Computed values

[r2SCAN+rVV10] rhombohedral Sc7IrBr12 (scandium iridium bromide) [No. 148]: Fermi-level density of states g(EF) in the presence of SOC = 0.51 per eV per atom
[r2SCAN] YAgSn [P-62m]: Fermi-level density of states g(EF) in the presence of SOC = 0.14 per eV per atom